Calculated properties

reactant-side complex (gas-phase protolysis, MoCl4 + H2O2 → Mo(OOH)Cl3 + HCl), on the triplet surface | ωB97M-V//ωB97X-D3(BJ) (remark: not checked against measurements) | ΔH_298 with respect to the isolated reactants -61.1 kJ mol⁻¹
amorphous In-Ga-Zn-O (In:Ga:Zn = 4:1:1), O atom (neighbours Ga at 1.88 Å (which has 4 O), In at 2.20 Å (5 O), In at 2.22 Å (6 O), In at 2.32 Å (6 O)), quenched structure 7, no defects | HSE06 ΔSCF on r2SCAN geometries (remark: not checked against measurements; a learned potential made the glass) | oxygen 1s core-level binding energy minus its mean value in the film without defects 0.44 eV
Ru (P6_3/mmc), pair of substitutional magnesium (replacing ruthenium) and interstitial oxygen atoms, supercell: 96 sites, separation: 1.84 Å, shared host neighbors: none, Ru neighbors of O: 3 | r²SCAN | shortest O-Ru interatomic distance 1.90 Å
Si, Sn_{Si}-Cu_{i} complex, charge 0, spin 1/2, about C2v symmetry, nucleus: Cu with 9 Si at 2.44 to 2.79 Å and 1 Sn at 2.77 Å, part of the defect and with the most spin | r2SCAN on HSE06 geometries (remark: not checked against measurements; probably depends on the cell's size) | ⁶³Cu NQCC (eQV_zz/h) 4.23 MHz
transition structure for formation of TiH2Br2 and SiH3Br via gas-phase ligand exchange of TiHBr3 with SiH4, singlet pathway | ωB97X-D3(BJ) | modulus of the imaginary frequency ω‡ 229 cm⁻¹ | Ti···Si separation in the additional bonding contact between the reactants 2.94 Å | Mayer bond order (MBO) of the additional Ti–Si bond linking the reactants 0.28 | Hirshfeld charge of the first reactant fragment -0.03 e
initially bare CoSi2(111), ending in a Si-Co-Si trilayer, after adsorbing 16.4 N per nm², reaction 1/2 N2(g) → N(surface), 1.10 nm² cell | rev-vdW-DF2//r2SCAN+rVV10 (remark: not checked against measurements; a rebuilt layer, which a real surface needn't reach; r2SCAN+rVV10's magnetism here may be an artefact) | mean energy change of the reaction on going from zero to this coverage -1.24 eV | incremental reaction energy, averaged from 12.8 per nm² up to this coverage -1.18 eV
a-SiO2 with F (reconstructed), one impact of a neutral 50 eV Ar atom, incident 30° off normal, on a line 1.24 Å from O 2.6 Å below the top and 1.90 Å from Si 4.0 Å below the top, slab at 0 K, depth measured down from the highest host atom, negative above it | r2SCAN molecular dynamics (remark: one trajectory, not a mean; a learned potential made the glass) | shortest projectile–atom distance in the 26.2 fs snapshot 1.82 Å | shortest projectile–atom distance in the 29.8 fs snapshot 1.69 Å | shortest projectile–atom distance in the 45 fs snapshot 2.53 Å | shortest projectile–atom distance in the 65.4 fs snapshot 2.00 Å | shortest projectile–atom distance in the 94.7 fs snapshot 2.54 Å | shortest projectile–atom distance in the 117.7 fs snapshot 3.42 Å
aqueous cleavage of the Ta-O bond of TaO(OH)2-OTaO(OH)2 (a cluster model of Ta2O5) by oxalic acid, plus 3 explicit H2O, etchant conc. 1 M, route beginning with attachment of the incoming group to the metal | ωB97M-V/SMD//B3LYP-D4 (remark: this method missed its lab check; the metal has fewer neighbors than in many solids, so may react far more easily than its film; the metal may hold too few waters; ωB97M-V's barriers on metals are below measured ones; forms with a further bridge, which can be much lower, were left out) | maximum Gibbs energy rise from the reactants or any minimum to a later transition state at 25 °C 61.4 kJ mol⁻¹ | decadic logarithm of the Eyring–Polanyi rate per bond in s⁻¹ at 25 °C with etchant at 1 mol dm⁻³ 2.0